- berndtite (tin disulfide) (P-3m1), Ga incorporated on the Sn sublattice (GaSn): r²SCAN+rVV10 with HSE06 band edges emission linewidth at 300 K for electron capture by the 0 charge state 0.40 eV